Calculations on BiSn2In4Co4Sb [Pm] with PBEsol+DMFT yield a theoretical electronic band gap of 0.00 eV.
Calculations on a (0001)-cut slab of Pd4Sc3Mg2 (about 9 Å thick (on the ordered crystal's own axes)) with HSEsol yield a work function of 2.90 eV.
Calculations on a (010) slab of VAg2BaS4 [I222] (7.0 Å film) with PBEsol yield a net spin moment of 0.12 Bohr magnetons per atom.
Calculations on a sulfur dopant on an iodine site in AcSrO2I [I4mm] (1 in 5) with r2SCAN yield a cell spin magnetic moment of 1 Bohr magnetons and a maximum site-projected spin moment of 0.475 Bohr magnetons.